crystal; symmetry; theory; density [g/cm³]; energy above competing phases [meV/atom]; cohesive energy [eV/atom]
Nb7CoLi24O28; #1; r²SCAN; 3.74; 102; 5.18